According to PBE0-D3(BJ)//ωB97X-D3(BJ), dissociative electron capture by gaseous IrOBr4 to give IrBr4⁻ and atomic oxygen (remark: not checked against measurements) has a thermodynamic threshold (T = 0 K) of -1.23 eV.

According to ωB97M-V//ωB97X-D3(BJ), dissociative electron attachment to gas-phase Co(CO)(NO)(PH3) forming NO⁻ and Co(CO)(PH3) (remark: not checked against measurements; the double hybrid and the other functionals disagree; spin-contaminated) has a thermodynamic threshold (T = 0 K) of 1.55 eV.